DFT results

WNb3S7Se (P3m1) by WC (remark: doubtful) -> electronic density of states near the Fermi level (within about 0.4 eV) 0.534 states/eV per atom